Simulation summary

According to DD-RSH-CAM, Li₄CaBi₂ intermetallic (C2/m) has a theoretical band gap of 0.9 eV.
At the HSE06 level, Fe₃Pd₄Ni intermetallic (I4/mmm) shows a theoretical band gap of 0.0 eV.